compound	method	remark	result
melt-quenched amorphous Ga17.1Ge11.9Zn10.7O60.2	r2SCAN+rVV10	a learned potential made the glass	density 5.043 g/cm³; Young's modulus 90.4 GPa; mean coordination of the cations 4.50; mean bond length 1.889 Å; formation energy -1.82 eV/atom
amorphous Bi69Al31 oxide	r2SCAN+rVV10	a learned potential made the glass	density 7.271 g/cm³; Young's modulus 54.5 GPa; mean coordination of the cations 4.78; mean bond length 2.151 Å; formation energy -1.88 eV/atom
melt-quenched amorphous Zn20.9Sn12.1Ga8.8O58.2	r2SCAN+rVV10	a learned potential made the glass	density 5.906 g/cm³; Young's modulus 110 GPa; mean coordination of the cations 4.83; mean bond length 2.000 Å; formation energy -1.73 eV/atom
amorphous In57Ga28Sn15 oxide	r2SCAN+rVV10	a learned potential made the glass	density 6.499 g/cm³; Young's modulus 116 GPa; mean coordination of the cations 5.45; mean bond length 2.083 Å; formation energy -1.85 eV/atom
melt-quenched amorphous Ti12.7Al12Hf10.6O64.7	r2SCAN+rVV10	a learned potential made the glass	density 5.589 g/cm³; Young's modulus 139 GPa; mean coordination of the cations 5.51; mean bond length 1.964 Å; formation energy -3.40 eV/atom
melt-quenched amorphous In11.9Ga9.6Al9.2Sn7.7O61.5	r2SCAN+rVV10	a learned potential made the glass	density 5.686 g/cm³; Young's modulus 129 GPa; mean coordination of the cations 5.16; mean bond length 1.998 Å; formation energy -2.16 eV/atom
melt-quenched amorphous Si28.6Ca7.1O64.3	r2SCAN+rVV10	a learned potential made the glass	density 2.429 g/cm³; Young's modulus 61.3 GPa; mean coordination of the cations 4.38; mean bond length 1.832 Å; formation energy -3.04 eV/atom
melt-quenched amorphous Si32.3Zr7.6O21.1N39.1	r2SCAN+rVV10	a learned potential made the glass	density 3.373 g/cm³; Young's modulus 165 GPa; mean coordination of the cations 4.29; mean bond length 1.822 Å; formation energy -1.79 eV/atom
melt-quenched amorphous Si18.8Al17.4O63.8	a learned potential	-	density 2.455 g/cm³; number density 73.25 atoms/nm³; mean coordination of the cations 4.137
melt-quenched amorphous germanium-selenium-sulfur (26 at.% Ge, 55.5 at.% Se and 18.5 at.% S)	a learned potential	-	density 3.513 g/cm³; number density 30.82 atoms/nm³; mean coordination 2.524
melt-quenched amorphous germanium-arsenic-tellurium-selenium (17 at.% Ge, 31 at.% As, 23 at.% Te and 29 at.% Se)	r2SCAN+rVV10	a learned potential made the glass	density 4.758 g/cm³; Young's modulus 18.4 GPa; mean coordination 2.65; mean bond length 2.505 Å; formation energy -0.0138 eV/atom
melt-quenched amorphous Al32.9La9.8O43.5N13.7	r2SCAN+rVV10	a learned potential made the glass	density 4.063 g/cm³; Young's modulus 125 GPa; mean coordination of the cations 4.75; mean bond length 2.051 Å; formation energy -2.85 eV/atom
amorphous Nb28W22Te50 oxide	r2SCAN+rVV10	a learned potential made the glass	density 5.517 g/cm³; Young's modulus 49.0 GPa; mean coordination of the cations 4.77; mean bond length 1.932 Å; formation energy -1.90 eV/atom
melt-quenched amorphous Hf19.9Zr16.9O42.3N20.9	r2SCAN+rVV10	a learned potential made the glass	density 7.814 g/cm³; Young's modulus 156 GPa; mean coordination of the cations 6.03; mean bond length 2.134 Å; formation energy -2.99 eV/atom